MnFe2B [Pnma, no. 62]
functional: r2SCAN
mean atomic volume: 10.3 Å³/atom

Y3GeC [Pnma, no. 62]
functional: PBEsol
formation energy: -0.63 eV/atom

Be4Si3BC3N [P3m1], start: r²SCAN
functional: GW (G0W0 from r²SCAN)
computed energy band gap: 1.28 eV

HfTi2Ir5 [Amm2, no. 38]
functional: r2SCAN
bulk modulus K: 266 GPa

Ca5Ag2Bi [I4/mcm, no. 140]
functional: r2SCAN
total magnetic moment per atom: 0.06 μB per atom

Tl2CdSiS4 [I-42m]
functional: HSE06
computed energy band gap: 1.67 eV

RbNa2Ba2H5Br2 [I4/mmm, no. 139]
functional: r2SCAN
total magnetic moment per atom: 0.00 μB per atom

Ba2AlTaO6 [Fm-3m]
functional: DD-r²SCANH with spin-orbit coupling
computed energy band gap: 6.01 eV